| formula | space group | functional | lattice thermal conductivity (LTC) along the highest-LTC direction, HSE06-BTE, 300 K [W m-1 K-1] | HSE06 gain in phonon thermal conductivity at room temperature on removing isotope scattering [%] |
|---|---|---|---|---|
| ilmenite-type ZnGeO₃ | #148 | HSE06 hybrid DFT | 10.08 | 1.64 |